W2ReMoSe8 in P-6m2, 1 + 1 superlattice by r²SCAN+rVV10 → mean density of states in a window of roughly ±0.4 eV centred on EF 0.187 states/eV per atom, DOS spin polarization near EF 53.78 %, largest local magnetic moment (spin contribution) 0.851 μ_B
Al3Ga3P4As2 in Cm, SL with (m, n) = (1, 1) by DFT-PBEsol → formation energy per atom -0.44 eV atom⁻¹
Au2AlPbO4 in P-3m1, SL with (m, n) = (1, 1) by DFT-PBE → mean density of states in a window of roughly ±0.4 eV centred on EF 0.234 states/eV per atom
NaBiTeSe in P3m1, SL with (m, n) = (1, 1) by DFT-PBE → atomic volume 37.8 Å3/atom